Crystal, Theory, Remark, Valence band offset (film relative to the substrate) [eV], Conduction band offset (film relative to the substrate) [eV]
CaZrO3 (100) on a Bi2SiO5 (110) substrate, r²SCAN+rVV10 with HSE06 band edges, -, -0.604, 1.29
K2SiF6 (111) on an In2Ge2O7 (110) substrate, r²SCAN+rVV10 with HSE06 band edges, -, -2.10, 4.22
"Fm-3m KBr(100) on Pbam Ca2SnO4(010), fit 3", r²SCAN+rVV10 with HSE06 band edges, -, -0.348, 0.694
"SrHfO3 (001) on a tetragonal BaTiO3 (110) substrate, lattice match 2", r²SCAN+rVV10 with HSE06 band edges, -, -0.237, 2.22
rhombohedral LaAlO3 (10-14) on a NdGaO3 (100) substrate, r²SCAN+rVV10 with HSE06 band edges, 4f levels left out, 0.271, -0.160
Fm-3m Xe(111) on P-3m1 CaMg2As2(0001), r²SCAN+rVV10 with HSE06 band edges, -, -4.88, 0.251
R-3m RbSmS2(10-11) on Pnma Sb2Se3(101), r²SCAN+rVV10 with HSE06 band edges, 4f levels left out, -0.736, 1.01
KMgF3 (110) on a SnO2 (100) substrate, r²SCAN+rVV10 with HSE06 band edges, -, -2.29, 4.66
SrHCl (001) on an Ag2ZnSiS4 (010) substrate, r²SCAN+rVV10 with HSE06 band edges, -, -0.126, 1.93
Al5C3N (0001) on a ScAlN2 (100) [wurtzite (11-20)] substrate, r²SCAN+rVV10 with HSE06 band edges, -, 0.168, -1.74
P63mc AlN(11-20) on Fm-3m Li2O(111), r²SCAN+rVV10 with HSE06 band edges, -, 0.845, -0.178
AlN (10-10) on a NaNO3 (10-14) substrate, r²SCAN+rVV10 with HSE06 band edges, -, 2.25, 2.77
SrS (100) on an AuI (001) substrate, r²SCAN+rVV10 with HSE06 band edges, -, -0.113, 1.20
YTaO4 (001) on a hexagonal GaN (11-20) substrate, r²SCAN+rVV10 with HSE06 band edges, -, -1.46, 0.971
"ZnSe (110) on a Bi2OS2 (001) substrate, lattice match 2", r²SCAN+rVV10 with HSE06 band edges, -, -0.259, 1.14
LaLuO3 (001) on a CaTa4O11 (10-12) substrate, r²SCAN+rVV10 with HSE06 band edges, -, 0.294, 1.90
SrO (100) on a LiCl (100) substrate, r²SCAN+rVV10 with HSE06 band edges, -, 0.499, -2.62
"GaF3 (0001) on an AlF3 (0001) substrate, lattice match 3", r²SCAN+rVV10 with HSE06 band edges, -, -0.163, -3.15
R-3 ZnPtF6(01-12) on Ia-3 Lu2O3(100), r²SCAN+rVV10 with HSE06 band edges, -, -1.77, -3.22
"Fm-3m NaI(110) on Pbam Ca2SnO4(010), fit 2", r²SCAN+rVV10 with HSE06 band edges, -, 1.40, 1.40
TiO2 (112) (I41/amd) on a BiOCl (001) substrate, r²SCAN+rVV10 with HSE06 band edges, -, -0.309, -0.0800
CaCl2 (010) on a MgO (100) substrate, r²SCAN+rVV10 with HSE06 band edges, -, -2.38, -2.03
"YF3 (101) on a Ba2NF (01-12) substrate, lattice match 2", r²SCAN+rVV10 with HSE06 band edges, -, -6.83, 1.64
"Mg2SiO4 (101) on a Zn2SnO4 (011) [spinel (111)] substrate, lattice match 2", r²SCAN+rVV10 with HSE06 band edges, -, 0.199, 4.16